Simulation summary

Sc5IrIn4 (P4/mmm), (110) surface, 6.7 Å film by DFT (r2SCAN) (remark: doubtful: a missing or small moment may come from starting with too little spin, or none) → magnetic moment 0.03 μ_B/atom
CoPtPdNi (I-4m2, #119), (100) slab, 5.6 Å film by BLYP → magnetic moment 0.90 μ_B/atom